First-principles data

We ran MACE-MPA-0 (machine-learned potential) on PtCuAl₂ (space group P2/m, No. 10) (-3% (001) biaxial strain) and found that its ΔE vs. the undeformed cell is 24.45 meV per atom and its ⟨σ∥⟩ (tension positive) is -9.818 GPa.
When C54 TiSi₂ (space group Fddd, No. 70) (-2% uniaxial strain parallel to [001]) is calculated with PET-OMat-S (machine-learned potential), the ΔE vs. the undeformed cell is 6.612 meV per atom and the uniaxial stress (+ tensile, − compressive) is -7.630 GPa.
When SnPtTe₄ (space group P2/m, No. 10) (-1% (010) biaxial strain) is calculated with rev-vdW-DF2, the ΔE vs. the undeformed cell is 1.701 meV per atom and the ⟨σ∥⟩ (tension positive) is -1.006 GPa.
When a sheet of Bi5SbSeTe8 (-0.75% uniaxial strain along a shortest lattice vector) is calculated with GGA-PBEsol, the ΔE vs. the undeformed cell is 0.317 meV per atom and the uniaxial stress (tension positive) is -0.425 N/m.
When ordered Cs₀.₅K₀.₅Br (space group P3̄m1, No. 164) (+0.75% (0001) biaxial strain) is calculated with PET-OMat-S (machine-learned potential), the ΔE vs. the undeformed cell is 0.320 meV per atom and the ⟨σ∥⟩ (tension positive) is 0.153 GPa.
We ran DFT-LDA on ordered W₀.₅Mo₀.₅Te₂ (space group P6̄m2, No. 187) (-1.5% (0001) biaxial strain) and found that its ΔE vs. the undeformed cell is 6.095 meV per atom and its ⟨σ∥⟩ (tension positive) is -2.707 GPa.
We ran GGA-PBE on hexagonal-diamond Ge (space group P6₃/mmc, No. 194) (uniaxial [112̄0] strain of +2.4%, laterally clamped) and found that its ΔE vs. the undeformed cell is 4.766 meV per atom and its uniaxial stress (+ tensile, − compressive) is 2.668 GPa.
When TiSi2O6 (space group C222) (-2% uniaxial strain along [100]) is calculated with GGA-PBEsol, the ΔE vs. the undeformed cell is 2.053 meV per atom and the uniaxial stress (+ tensile, − compressive) is -2.016 GPa.
We ran PET-OMat-S (machine-learned potential) on PtNiGeSi (space group P4mm, No. 99) (+4.5% biaxial strain in (010), no Poisson relaxation) and found that its ΔE vs. the undeformed cell is 51.70 meV per atom and its ⟨σ∥⟩ (tension positive) is 11.41 GPa.
When Pt₂Ni₂GeSi₃ (space group Pm, No. 6) (+1.6% biaxial strain in (001), no Poisson relaxation) is calculated with PET-OMat-S (machine-learned potential), the ΔE vs. the undeformed cell is 7.916 meV per atom and the ⟨σ∥⟩ (tension positive) is 5.375 GPa.
When Ga3AlN2P2 (space group Cmm2) (+3.6% biaxial strain in the (001) plane) is calculated with PBEsol+D3(BJ), the ΔE vs. the undeformed cell is 19.57 meV per atom and the ⟨σ∥⟩ (tension positive) is 5.505 GPa.
We ran GGA-PBEsol on ordered Mg₀.₅Zn₀.₅Se (space group R3̄m, No. 166) (-1% uniaxial strain parallel to [0001]) and found that its ΔE vs. the undeformed cell is 0.605 meV per atom and its uniaxial stress (+ tensile, − compressive) is -0.991 GPa.
We ran GGA-PBE on Na₄AgCl₅ (space group Immm, No. 71) (uniaxial [010] strain of -1.5%, laterally clamped) and found that its ΔE vs. the undeformed cell is 1.130 meV per atom and its uniaxial stress (+ tensile, − compressive) is -0.817 GPa.
When Ta2W3Ge2Si8 (space group Fmm2) (+3% biaxial strain in the (001) plane) is calculated with MACE-MPA-0 (machine-learned potential), the ΔE vs. the undeformed cell is 34.55 meV per atom and the ⟨σ∥⟩ (tension positive) is 12.10 GPa.
We ran PET-OMAD-S (machine-learned potential) on scheelite-type ZrSiO₄ (-1% (100) biaxial strain) and found that its ΔE vs. the undeformed cell is 2.393 meV per atom and its ⟨σ∥⟩ (tension positive) is -3.974 GPa.
We ran PET-OMAD-S (machine-learned potential) on ordered Ga₀.₅Al₀.₅As (space group P4̄m2, No. 115) (-4.5% (001) biaxial strain) and found that its ΔE vs. the undeformed cell is 30.99 meV per atom and its ⟨σ∥⟩ (tension positive) is -5.125 GPa.
We ran MACE-MPA-0 (machine-learned potential) on Pt₃Cd₃In₂ (space group Pmm2, No. 25) (-1% uniaxial strain parallel to [010]) and found that its ΔE vs. the undeformed cell is 0.448 meV per atom and its uniaxial stress (+ tensile, − compressive) is -0.788 GPa.
We ran GFN1-xTB (tight binding) on Ga₅AlP₆ (space group Cm, No. 8) (applied [001]–[010] shear of +2.25%) and found that its ΔE vs. the undeformed cell is 1.456 meV per atom and its shear stress τ is 0.939 GPa.
We ran GGA-PBE on ordered Sr₀.₇₅Ca₀.₂₅Se (space group Cmmm, No. 65) (-2.4% (001) biaxial strain) and found that its ΔE vs. the undeformed cell is 10.55 meV per atom and its ⟨σ∥⟩ (tension positive) is -2.280 GPa.
We ran PET-OMat-S (machine-learned potential) on Si6C (space group R3m) (-2.25% uniaxial strain along [11-20], other dimensions held) and found that its ΔE vs. the undeformed cell is 4.760 meV per atom and its uniaxial stress (+ tensile, − compressive) is -3.883 GPa.
We ran MACE-MPA-0 (machine-learned potential) on TiMoAl₆ (space group P4/mmm, No. 123) (-1% uniaxial strain parallel to [001]) and found that its ΔE vs. the undeformed cell is 1.247 meV per atom and its uniaxial stress (+ tensile, − compressive) is -2.666 GPa.
We ran EAM (force field) on TiMoCo6 (space group P-6m2) (-2.4% biaxial strain in the (0001) plane) and found that its ΔE vs. the undeformed cell is 14.68 meV per atom and its ⟨σ∥⟩ (tension positive) is -8.411 GPa.
We ran GGA-PBEsol on In₃Ga₄P₇ (space group R3m, No. 160) (-4.5% biaxial strain in (0001), no Poisson relaxation) and found that its ΔE vs. the undeformed cell is 57.26 meV per atom and its ⟨σ∥⟩ (tension positive) is -9.925 GPa.
We ran optB88-vdW on cubic GaAs (applied [110]–[001] shear of +6.75%) and found that its ΔE vs. the undeformed cell is 16.88 meV per atom and its shear stress τ is 3.326 GPa.
We ran PET-MAD-S 1.6 (machine-learned potential) on In₂GaAs₃ (space group P6₃mc, No. 186) (-1% (0001) biaxial strain) and found that its ΔE vs. the undeformed cell is 2.007 meV per atom and its ⟨σ∥⟩ (tension positive) is -1.252 GPa.
When Ba2CaHf3O9 (space group Amm2) (-2.4% uniaxial strain along [100]) is calculated with GGA-PBE (remark: doubtful), the ΔE vs. the undeformed cell is 7.989 meV per atom.
We ran MACE-MPA-0 (machine-learned potential) on TiSnS₄ (space group Imma, No. 74) (applied [010]–[001] shear of +5.4%) and found that its ΔE vs. the undeformed cell is 5.567 meV per atom and its shear stress τ is 1.496 GPa.
When Pd₃P₂S₈ (space group P3̄m1, No. 164) (-1.5% biaxial strain in (0001), no Poisson relaxation) is calculated with PET-OMat-S+D3(BJ) (machine-learned potential), the ΔE vs. the undeformed cell is 1.411 meV per atom and the ⟨σ∥⟩ (tension positive) is -0.743 GPa.
We ran bond-order (force field) on ZnTe (space group F4̄3m, No. 216) (+0.8% (001) biaxial strain) and found that its ΔE vs. the undeformed cell is 0.708 meV per atom and its ⟨σ∥⟩ (tension positive) is 0.509 GPa.
When tetragonal PbTiO3 (space group P4mm) (+1.6% biaxial strain in the (110) plane, other dimensions held) is calculated with PET-MAD-S 1.6 (machine-learned potential), the ΔE vs. the undeformed cell is 4.085 meV per atom and the ⟨σ∥⟩ (tension positive) is 3.014 GPa.
We ran PET-OMAD-S (machine-learned potential) on MgCdZn₂O₄ (space group P3m1, No. 156) (uniaxial [112̄0] strain of +2%, laterally clamped) and found that its ΔE vs. the undeformed cell is 2.572 meV per atom and its uniaxial stress (+ tensile, − compressive) is 3.165 GPa.
We ran SevenNet-l3i5+D3(BJ) (machine-learned potential) on ordered Hf₀.₂₅Ti₀.₇₅O₂ (space group Cmmm, No. 65) (-1.5% (100) biaxial strain) and found that its ΔE vs. the undeformed cell is 8.872 meV per atom and its ⟨σ∥⟩ (tension positive) is -8.845 GPa.